First-principles data

r²SCAN+rVV10 gives the band of the Si-O stretch of OH bonded to Si (mixed with the bend of OH bonded to Si; motion of the slab's own bonds; 6 modes per cell) at the reacting site before the step O-H* + Mo(NMe2)4 → O-Mo(NMe2)3* + HNMe2 on α-cristobalite SiO2(101) surface with 4.9 single silanol groups per nm² (1.6 nm² surface cell) (remark: not checked against measurements) an absolute IR intensity A per cell (E-field perpendicular to the surface) of 480 km/mol.

r²SCAN+rVV10 predicts that the band of the torsion of CH3 bonded to N (4 modes per cell) at the reacting site after the step Hf(NEtMe)4 → Hf(NEtMe)3* + NEtMe* on bare p(2x2) Ge(100) slab with buckled Ge–Ge dimers (1.3 nm² surface cell) (remark: not checked against measurements; the product may have lower forms) has an absolute IR intensity A per cell (E-field perpendicular to the surface) of 1.8 km/mol.